Compound, Case, Functional, Remark, ⁷¹Ga C_Q [MHz], Electric-field-gradient (EFG) asymmetry η
amorphous InGaZnO4 generated with a cooling rate of 3 K/ps, "Ga atom (bonded to 4 O; 2.66 Å from the defect) at an O vacancy holding two H (charge 0; as two H on metals; the missing O was bonded to 1 In, 1 Ga and 1 Zn; nearest metals Zn at 2.1 Å, In at 2.1 Å, Zn at 2.7 Å, Ga at 3.0 Å and Ga at 3.1 Å)", DFT (r2SCAN), such values missed their lab check; a learned potential made the glass, -18.9, 0.19